Computed values

SrRh5Sb3 [Cmcm], 121Sb Mössbauer spectrum
functional: r2SCAN meta-GGA
average Mössbauer isomer shift (IS) referenced to InSb: 2.17 mm/s

Hf2Mo2C3 [C2/m]
functional: r2SCAN meta-GGA
DOS(E_F): 0.39 per eV per atom

KMgFe(PO4)2 [P21/c]
functional: r2SCAN+U
m_h* along b: 7.8 m_e
effective hole mass along a direction tilted 2° from the c axis: 17 m_e

monoclinic V6Mo [C2/m]
functional: r2SCAN meta-GGA
V 3d partial density of states at the Fermi level per eV per V atom: 1.18
Mo 4d partial density of states at the Fermi level per eV per Mo atom: 0.42

hexagonal SrInAsO [P63mc]
functional: r2SCAN meta-GGA
bulk modulus: 58 GPa

hexagonal Ca2Os2I [P63/mmc], 189Os nuclear gamma resonance (NGR) spectrum
functional: r2SCAN+rVV10
Os isomer shift relative to a ¹⁸⁹Ir source: -2.64 mm/s

orthorhombic FrYZnPo3 [Cmcm]
functional: r2SCAN+rVV10
formation energy from the elements: -1.0 eV/atom

cubic palladium diphosphide (PdP2) [Pa-3]
functional: r2SCAN + spin-orbit coupling
VB spin splitting: 0.00 meV
valence-band spin-splitting constant: 0.00 eV Å
spin-splitting energy ΔE (CB): 0.00 meV
spin-splitting coefficient α_CB: 0.00 eV Å